Crystal  Space group  Method  Result
Nb3B4  Immm  r2SCAN  r2SCAN London penetration depth λL in the clean limit, including any SOC correction 39 nm; clean-limit coherence length (r2SCAN, with any SOC correction) 3485 nm; λ⟨ω²⟩ (r2SCAN, with any SOC correction) 756 meV²; logarithmically averaged phonon energy ħω_log 35.9 meV
Pd5Ge2  C2/c  r2SCAN  r2SCAN London penetration depth λL in the clean limit, including any SOC correction 73 nm; clean-limit coherence length (r2SCAN, with any SOC correction) 1373 nm; λ⟨ω²⟩ (r2SCAN, with any SOC correction) 56 meV²; logarithmically averaged phonon energy ħω_log 6.8 meV
ScNiH4  Cmc21  r2SCAN  r2SCAN London penetration depth λL in the clean limit, including any SOC correction 60 nm; clean-limit coherence length (r2SCAN, with any SOC correction) 2778 nm; λ⟨ω²⟩ (r2SCAN, with any SOC correction) 2169 meV²; logarithmically averaged phonon energy ħω_log 43.0 meV
tetragonal Ba2Ga  No. 139  r2SCAN  r2SCAN London penetration depth λL in the clean limit, including any SOC correction 67 nm; clean-limit coherence length (r2SCAN, with any SOC correction) 3598 nm; λ⟨ω²⟩ 34 meV²; ω_log (r2SCAN, with any SOC correction) 7.5 meV
orthorhombic Ba3Pd6In5  No. 71  r2SCAN  r2SCAN London penetration depth λL in the clean limit, including any SOC correction 67 nm; clean-limit coherence length (r2SCAN, with any SOC correction) 505 nm; λ⟨ω²⟩ (r2SCAN, with any SOC correction) 51 meV²; ω_log (r2SCAN, with any SOC correction) 7.3 meV; Jd (clean limit) 4.4 MA/cm²
tetragonal Cu3SiS4  No. 121  r2SCAN  r2SCAN London penetration depth λL in the clean limit, including any SOC correction 89 nm; clean-limit coherence length (r2SCAN, with any SOC correction) 1084 nm; λ⟨ω²⟩ (r2SCAN, with any SOC correction) 284 meV²; ω_log (r2SCAN, with any SOC correction) 17.2 meV
hexagonal SrPd2Zn3  No. 191  r2SCAN  r2SCAN London penetration depth λL in the clean limit, including any SOC correction 38 nm; clean-limit coherence length (r2SCAN, with any SOC correction) 3448 nm; λ⟨ω²⟩ (r2SCAN, with any SOC correction) 71 meV²; ω_log (r2SCAN, with any SOC correction) 11.9 meV
tetragonal Zr2Ni2Pd  No. 127  r2SCAN  r2SCAN London penetration depth λL in the clean limit, including any SOC correction 65 nm; clean-limit coherence length (r2SCAN, with any SOC correction) 1101 nm; λ⟨ω²⟩ (r2SCAN, with any SOC correction) 121 meV²; ω_log (r2SCAN, with any SOC correction) 14.3 meV
orthorhombic Ru2Si  No. 62  r2SCAN  r2SCAN London penetration depth λL in the clean limit, including any SOC correction 65 nm; clean-limit coherence length (r2SCAN, with any SOC correction) 350 nm; λ⟨ω²⟩ (r2SCAN, with any SOC correction) 245 meV²; ω_log (r2SCAN, with any SOC correction) 19.4 meV
tetragonal BaNb5O8  No. 83  r2SCAN  r2SCAN London penetration depth λL in the clean limit, including any SOC correction 100 nm; clean-limit coherence length (r2SCAN, with any SOC correction) 1483 nm; λ⟨ω²⟩ (r2SCAN, with any SOC correction) 385 meV²; logarithmically averaged phonon energy ħω_log 23.7 meV
orthorhombic Y2Ni2Ga  No. 71  r2SCAN  r2SCAN London penetration depth λL in the clean limit, including any SOC correction 59 nm; clean-limit coherence length (r2SCAN, with any SOC correction) 2050 nm; λ⟨ω²⟩ (r2SCAN, with any SOC correction) 97 meV²; ω_log (r2SCAN, with any SOC correction) 14.1 meV
hexagonal Sc3Ni2In3  No. 189  r2SCAN  r2SCAN London penetration depth λL in the clean limit, including any SOC correction 59 nm; clean-limit coherence length (r2SCAN, with any SOC correction) 1363 nm; λ⟨ω²⟩ (r2SCAN, with any SOC correction) 130 meV²; ω_log (r2SCAN, with any SOC correction) 14.6 meV
orthorhombic Li2BaMg10  No. 69  r2SCAN  r2SCAN London penetration depth λL in the clean limit, including any SOC correction 55 nm; clean-limit coherence length (r2SCAN, with any SOC correction) 2459 nm; λ⟨ω²⟩ (r2SCAN, with any SOC correction) 154 meV²; ω_log (r2SCAN, with any SOC correction) 15.4 meV; thermodynamic critical field μ₀H_c(T = 0 K) 2 mT
monoclinic Ga2Ti7O6  No. 12  r2SCAN  r2SCAN London penetration depth λL in the clean limit, including any SOC correction 120 nm; clean-limit coherence length (r2SCAN, with any SOC correction) 791 nm; λ⟨ω²⟩ (r2SCAN, with any SOC correction) 454 meV²; logarithmically averaged phonon energy ħω_log 26.9 meV
orthorhombic Ca2Zn2Si3  No. 63  r2SCAN  r2SCAN London penetration depth λL in the clean limit, including any SOC correction 100 nm; clean-limit coherence length (r2SCAN, with any SOC correction) 1052 nm; λ⟨ω²⟩ (r2SCAN, with any SOC correction) 173 meV²; ω_log (r2SCAN, with any SOC correction) 15.0 meV; thermodynamic critical field μ₀H_c(T = 0 K) 2 mT
tetragonal BaPdGa6  No. 123  r2SCAN  r2SCAN London penetration depth λL in the clean limit, including any SOC correction 46 nm; clean-limit coherence length (r2SCAN, with any SOC correction) 1123 nm; λ⟨ω²⟩ (r2SCAN, with any SOC correction) 103 meV²; ω_log (r2SCAN, with any SOC correction) 11.7 meV
tetragonal Rh3Cu  No. 139  r2SCAN  r2SCAN London penetration depth λL in the clean limit, including any SOC correction 40 nm; clean-limit coherence length (r2SCAN, with any SOC correction) 3362 nm; λ⟨ω²⟩ (r2SCAN, with any SOC correction) 154 meV²; logarithmically averaged phonon energy ħω_log 19.6 meV
Zr2NiGa3  Cm  r2SCAN  r2SCAN London penetration depth λL in the clean limit, including any SOC correction 70 nm; clean-limit coherence length (r2SCAN, with any SOC correction) 3084 nm; λ⟨ω²⟩ (r2SCAN, with any SOC correction) 114 meV²; ω_log (r2SCAN, with any SOC correction) 15.7 meV; Jd (clean limit) 0.67 MA/cm²
Zr2TiN  Immm  r2SCAN  r2SCAN London penetration depth λL in the clean limit, including any SOC correction 65 nm; clean-limit coherence length (r2SCAN, with any SOC correction) 2357 nm; λ⟨ω²⟩ (r2SCAN, with any SOC correction) 260 meV²; logarithmically averaged phonon energy ħω_log 20.5 meV
cherepanovite (rhodium monoarsenide)  -  r2SCAN  r2SCAN London penetration depth λL in the clean limit, including any SOC correction 75 nm; clean-limit coherence length (r2SCAN, with any SOC correction) 664 nm; λ⟨ω²⟩ (r2SCAN, with any SOC correction) 129 meV²; logarithmically averaged phonon energy ħω_log 15.3 meV
orthorhombic Zr3GaN  No. 63  r2SCAN  r2SCAN London penetration depth λL in the clean limit, including any SOC correction 61 nm; clean-limit coherence length (r2SCAN, with any SOC correction) 1089 nm; λ⟨ω²⟩ (r2SCAN, with any SOC correction) 267 meV²; ω_log (r2SCAN, with any SOC correction) 20.6 meV; Jd (clean limit) 2.51 MA/cm²
orthorhombic HoRu2SiC  No. 63  r2SCAN  r2SCAN London penetration depth λL in the clean limit, including any SOC correction 68 nm; clean-limit coherence length (r2SCAN, with any SOC correction) 925 nm; λ⟨ω²⟩ (r2SCAN, with any SOC correction) 421 meV²; ω_log (r2SCAN, with any SOC correction) 22.1 meV; Jd (clean limit) 2 MA/cm²